DFT results

Within SevenNet-l3i5 (machine-learned potential), NaLaHf2O6 in I-42m (+2% axial strain in the [001] direction) is found to have a volume of 13.6 Å³ per atom. Cu6S4SeTe in P3m1 was studied in PBEsol, where its volume equals 18.3 Å³ per atom.